Simulation summary

Formula & Symmetry & System & Method & Product of bulk resistivity and electron mean free path for current along a, with constant mean free path [×10⁻¹⁶ Ω m²] & ρ₀λ product along b (constant mean free path approximation) [×10⁻¹⁶ Ω m²] & ρλ along the c axis at constant λ [×10⁻¹⁶ Ω m²] & ρλ (constant λ, from direction-averaged σ) [×10⁻¹⁶ Ω m²] \\
\hline
TaRhSi & Pnma & r2SCAN structure, axes b < a < c & r2SCAN + spin-orbit coupling & 63.2 & 45.2 & 65.4 & 56.3 \\